| crystal | symmetry | case | functional | remark | result |
|---|---|---|---|---|---|
| SiO$_2$ film on (1$\bar{1}$00)-oriented 4H-SiC | - | O atom (bonded to 2 Si at 1.60 to 1.61 Å with an angle of 155°; 5.3 Å from the defect's centre; 6.1 Å into the amorphous SiO2 from the other interface) at an O vacancy (charge +1; spin moment 1 μB; 4.6 Å into the amorphous SiO2 from the interface) in a stack | PBEsol ΔSCF on HSE06 geometries | atoms' shifts narrowly missed their lab check; one small model of the interface; atoms move off their sites | initial-state term of the O 1s XPS chemical shift, measured from the mean peak position within the amorphous SiO$_2$ layer of the model without the defect 0.07 eV; final-state contribution to the O 1s core-level shift relative to the mean line inside defect-free amorphous SiO$_2$ 0.09 eV |
| cubic diamond (carbon) | - | magnesium at a substitutional site (Mg$_{\mathrm{C}}$), neutral defect with 2 unpaired electrons | PBEsol (partly with r²SCAN force constants) + T-matrix and Boltzmann transport | the same calculation in r2SCAN missed its lab check; leaves out scattering by the defect's spin or reorientation; rough, as its spin state depends on the k-points; sensitive to a small gap between the defect's levels | κ$_{ph}$ (T = 300 K, n$_{def}$ = 1 × 10¹⁷ cm⁻³) 2260 W m⁻¹ K⁻¹; phonon thermal conductivity at 300 K and a defect density of 1 × 10¹⁸ cm⁻³ 1950 W m⁻¹ K⁻¹; phonon contribution to the thermal conductivity at 300 K with 1 × 10¹⁹ defects per cm³ 1060 W m⁻¹ K⁻¹; lattice thermal conductivity κ$_L$ (300 K, 1e20 defects/cm³) 290 W m⁻¹ K⁻¹ |
| amorphous Ga-Zn oxide (Ga:Zn = 1:2) | - | Zn atom (bonded to 4 O at 1.85 to 2.08 Å), defect-free, quenched sample 7 | HSE06 on r²SCAN geometries | such values missed their lab check; a learned potential made the glass | C_Q(⁶⁷Zn) 30.3 MHz |
| substitutional K at the Σ7 (321)[$\bar{1}$11] symmetric tilt grain boundary in fcc Au | - | areal density of 1 K per 0.32 nm² of interface, extension normal to the interface at 0 K, in-plane cell vectors frozen, 44-site bicrystal, minimum width 5.1 Å, interfaces 12 Å apart, strain relative to the K-free bicrystal length, tensile stress positive | DFT-PBEsol | a rearranged structure's, as it has already given way in part | normal stress at 6.75% strain 2.1 GPa; normal stress at 7.5% strain 2.0 GPa; normal stress at 15% strain 3.6 GPa; normal stress at 18% strain 5.8 GPa; normal stress at 21% strain 7.7 GPa |
| an α-In2Se3-type monolayer of AlGaSe2Te (Se-Al-Te-Ga-Se from the bottom) | - | the polar form is the one with its fourfold metal below, in a form that is polar, but stacked as AbBaC, on the polar form's lattice | r²SCAN+rVV10 | not checked against measurements; rough, as the gap is nearly or fully closed; the gap closes away from the polar form, so it's sensitive to the k-mesh; the polar form is unstable | total energy minus that of the polar structure -19.03 meV per 5-atom cell |
| surface step CH$_3$C(C)NCCHN(ads) → CH$_3$C(C)NC(ads) + HCN(ads) on Al/Co-terminated CoAl(110) with a preadsorbed AlCl coverage of 3.3 nm⁻² | - | supercell area of 0.91 nm² | RPBE//rev-vdW-DF2 | the barrier may be too high, as the path starts above the reactants' lowest state | activation energy from the adsorbed reactant 1.21 eV; activation barrier for the back reaction starting from separately adsorbed products 2.06 eV; coverage-induced shift of the transition-state energy from its clean-surface value, both relative to the gas phase 0.26 eV |
| gaseous Ge(OEt)2 | - | name: diethoxogermanium | binary-encounter-Bethe (BEB) theory on G0W0 levels//ωB97X-D3(BJ) | not checked against measurements | E(σ$_{max}$) for electron-impact ionization 76 eV |
| an O vacancy with 2 N in place of 2 O beside it near the interface of Al2O3 on As-terminated In0.5Ga0.5As(001) | - | 1.0 Å into the amorphous Al2O3 from interface 1, the upper As-terminated (001) face of In0.5Ga0.5As against Al2O3 | DFT-HSE06 | one site in one model; includes a wider rearrangement of the stack; its depth differs with its charge; not checked against measurements | passivation reaction energy (negative if exothermic) exchanging atoms with N$_2$ molecules and O$_2$ molecules at a Fermi level at mid-gap of In$_{0.5}$Ga$_{0.5}$As 6.49 eV |
| SiH$_2$I(ads) → SiH$_2$(ads) + I(ads) on Ti$_5$Si$_3$(0001) with mixed Si/Ti termination | - | - | r²SCAN+rVV10//rev-vdW-DF2 | the same calculation in rev-vdW-DF2 missed its lab check; run without spin, with rev-vdW-DF2's change with spin added; the program warned about an electronic state; a lower path, on which other bonds change too, may exist; a much lower path may exist; no saddle was found on the path | energy barrier of the proposed pathway from the adsorbed reactant 1.09 eV |
| Si(110):H with a single H on every topmost Si atom | - | reacted HCOOH (turned into CH3O2 (with H from the slab, on Si)), θ = 0.80 nm⁻² | r²SCAN on r²SCAN+rVV10 geometries | other products may be lower | vacuum level with the adsorbate relative to that of the adsorbate-free surface -0.11 eV |
| α-cristobalite SiO2(101) with 4.9 single silanols per nm² | - | Si atom (in C6H18ClSb2Si2; bonded to 3 C and Sb; one of 2 alike) of the adsorbed product of the step O-SbCl2* + Sb(SiMe3)3 → O-SbCl(Sb(SiMe3)2)* + SiMe3Cl (earlier: SbCl3 binds at O-H and loses Cl as HCl), coverage 0.61 per nm² | r²SCAN+rVV10 | the product may have lower forms | minimum Si–C bond length 1.86 Å; max. Si-C bond distance 1.87 Å; bond distance R(Si–Sb) 2.59 Å; height relative to the topmost heavy atom of the surface before adsorption 2.7 Å |
| step 1,3-cyclohexadiene* → cyclo[CH$_2$CHCHCHCHCH]* + H* on Mo(110) bearing a precoverage of 3.6 N(CH$_3$)$_2$ per nm² | - | 1.12 nm² cell, chd: 1,3-cyclohexadiene | r²SCAN+rVV10//rev-vdW-DF2 | the same calculation in rev-vdW-DF2 missed its lab check on clean surfaces' barriers; the layer rearranges into a higher form than its reference, and a lower one may exist | activation energy from the adsorbed reactant 0.24 eV; coverage-induced shift of the transition-state energy from its clean-surface value, both relative to the gas phase 1.52 eV |
| gaseous MoCl5(NiPr2) | - | name: pentachloro(diisopropylamido)molybdenum | ωB97M-V//ωB97X-D3(BJ) | spin-contaminated | Mo 4d character of the orbital vacated on vertical ionization 61 %; Cl 3p character of the orbital vacated on vertical ionization 36 %; RMS radius of the orbital vacated by vertical ionization 1.8 Å |
| diffusion of the pair of substitutional Cu and a vacancy on Si sites along the (114)[1-10] symmetric tilt grain boundary in C11b WSi2 | - | - | DFT-PBEsol | not checked against measurements | activation energy for migration along [1$\bar{1}$0] 1.44 eV; activation energy for migration along [22$\bar{1}$] 3.47 eV |
| Cu(111) (clean surface) | - | O atom (bonded to 3 Cu of the surface; one of 2 alike) of the adsorbed product of the step O2 → O* + O* (O2 dissociates at its O-O bond), θ = 1.14 nm⁻² | r²SCAN on r²SCAN+rVV10 geometries | the product may have lower forms | net Bader charge of the oxygen atom in the ground state -0.99 e; final-state partial charge on O from Bader analysis, including the charge of the core hole -0.72 e; ΔN$_{Bader}$ of the adsorbate (core-hole state minus ground state, overestimates charge transfer) 0.72 |
| hydroxylated wurtzite ZnO(0001) surface with 5.6 OH per nm² in bridge sites | - | surface O atom (bonded to Zn, and to Si of the adsorbate; accepting an H bond from O; 0.6 Å above the adsorbate-free surface's top heavy atom) beside reacted SiH3(NiPr2) (split into C6H16NSi (on O) and H (on Zn)), θ = 0.92 nm⁻² | r²SCAN+rVV10 | the slab has an unscreened polarization field; other products may be lower | bond distance R(O–Zn) 1.97 Å; O–Si bond length to the adsorbate 1.60 Å; H···A contact length of the accepted hydrogen bond (D = O) 1.63 Å |
| monoclinic hafnium(IV) oxide | P2$_1$/c, monoclinic | lanthanum atom occupying a hafnium lattice site adjacent to interstitial hydrogen (La$_{\mathrm{Hf}}$–H$_{\mathrm{i}}$), minimum-energy configuration at every charge state | DFT-HSE06 | the supercell may bias an open shell's anisotropy; not checked against measurements | P$_{min}$ (q = +1, E$_F$ at VBM), lowest principal value of the elastic dipole tensor P$_{ij}$ (P > 0 for expansion) 12.5 eV; middle eigenvalue of the elastic dipole tensor, charge state +1, E$_F$ at the valence band maximum (positive for lattice expansion) 20.6 eV; largest principal value of the elastic dipole tensor in charge state +1 with the Fermi level at the VBM (positive for lattice expansion) 29.2 eV |
| N on Ge's site near the interface of pseudomorphic Si0.5Ge0.5 on Si(001) | - | 3.1 Å from interface 1 on the Si$_{0.5}$Ge$_{0.5}$ side | TASK | one site in one model; one charge is only metastable; the same calculation in HSE06 missed its lab check | +1/0 trap level above the Si$_{0.5}$Ge$_{0.5}$ valence band edge -0.28 eV |
| gas-phase dissociative electron attachment e⁻ + WCl5(NEt2) → WCl4(NEt2) + Cl⁻ | - | - | B2GP-PLYP-D3(BJ)//ωB97X-D3(BJ) | not checked against measurements | thermodynamic energy threshold E$_{thr}$ at 0 K -1.08 eV |
| oxidative addition [Rh(Me-amd)(CO)$_2$] + CH$_4$ → [RhH(Me-amd)(CH$_3$)(CO)$_2$] in the gas phase | - | Me-amd: N,N'-dimethylacetamidinate | r²SCAN-D4//ωB97X-D3(BJ) | the same calculation in ωB97M-V missed its lab check on activation energies | enthalpy barrier at 298 K with respect to the free reactants on the singlet potential energy surface 148.3 kJ mol⁻¹ |
| gaseous TiF4(OMe2) | - | name: (dimethyl ether)tetrafluorotitanium | G0W0@ωB97X-D3(BJ)//ωB97X-D3(BJ) | not checked against measurements | binding energy of occupied level 7, counted from the highest, with levels of like energy grouped 15.0 eV; binding energy of occupied level 8, counted from the highest, with levels of like energy grouped 15.3 eV; binding energy of occupied level 9, counted from the highest, with levels of like energy grouped 15.7 eV; binding energy of occupied level 10, counted from the highest, with levels of like energy grouped 16.1 eV; binding energy of occupied level 11, counted from the highest, with levels of like energy grouped 17.6 eV; binding energy of occupied level 12, counted from the highest, with levels of like energy grouped 17.6 eV |
| fluorine-terminated anatase TiO$_2$(101) (5.2 terminal F/nm², 5.2 bridging F/nm²) | - | C atom (bonded to 2 O and C) of intact adsorbed acetic acid, θ = 0.86 nm⁻² | PBEsol ΔSCF on r²SCAN+rVV10 geometries | not checked against measurements; less sure, as electrons probably drifted into a level that the hole pulls down | C 1s XPS chemical shift referenced to the C atom bonded to C and 2 O in the free AcOH molecule 0.51 eV |
| the reaction Mo((CH3)3CNH)((CH3)3CN)N* → Mo((CH3)3CN)2N* + H* on Mo/N-terminated β-Mo2N(001) | - | - | harmonic transition-state theory on RPBE//rev-vdW-DF2 | the program warned about an electronic state; the barrier may be far too high, as the path may not begin at the reactant's lowest pose | log10(k$_1$/s⁻¹), forward step, T = 200 °C 0.1; log10(k$_1$/s⁻¹), forward step, T = 300 °C 2.4; log10(k$_1$/s⁻¹), forward step, T = 400 °C 4.1; log₁₀(k_−1/s⁻¹), reverse step, per site with θ = 1 for each reacting adsorbate, T = 300 °C 3.3 |
| zinc blende AlN with Sr on 16.7% of the cation sites and Hf on 16.7% of the cation sites | - | stress-free, one quasi-random Al32Sr8Hf8N48 cell | DFT-PBEsol | not checked against measurements | a-axis lattice parameter 4.643 Å |